DFT results

crystal & space group & case & theory & remark & E_rel (reference: P4mm ordering, 17% unlike pairs) [meV per atom] \\
\hline
Ru3WNb2Ti2 & P4mm & P4mm ordering, 33% unlike pairs & HSE06 & doubtful: it includes the strain energy of another functional's geometry & -13.04 \\